Computed values

Calculations on a substitutional I impurity at the Se site (ISe) (site 3 of 5) in Se5 Te3 W4 (P3m1) (20% I) with HSE06 yield a calculated E_gap (HOMO-LUMO) of 0.000 eV.
Calculations on neutral Sn on the S site (SnS) (5-fold site) in Pb1 S2 Sn1 (Amm2) (24-atom cell) with r2SCAN+rVV10 yield a calculated E_gap (HOMO-LUMO) of 0.000 eV.